First-principles data

## fluorinated monoclinic HfO2(-111), with 18.3 F per nm², one impact of a neutral 35 eV Ar atom, incident along the normal, aimed at a point 0.1 Å from the middle of the widest gap between the top atoms, on a line that passes 1.73 Å from F 1.0 Å above the top and 1.85 Å from F 0.3 Å above the top, slab at 0 K
r²SCAN molecular dynamics results
remark: one trajectory, not a mean
maximum E_recoil over all F atoms of the slab: 4.68 eV